Calculated properties

adsorbate-free W(110), surface W atom (bonded to 10 W, and to Si of the adsorbate; level with the adsorbate-free surface's top heavy atom) beside the adsorbed product of the step SiH3* → SiH2* + H* (earlier: SiH4 dissociates at its bond to H), surface concentration Γ = 0.88 nm⁻² / PBEsol ΔSCF on r²SCAN+rVV10 geometries (remark: its lab check passed, but had no case like this; the product may have lower forms) / binding energy of the W 4f7/2 photoemission line (zero at the Fermi level, calibrated using one measured line) 31.24 eV / ΔEB(W 4f7/2) relative to the substrate line -0.15 eV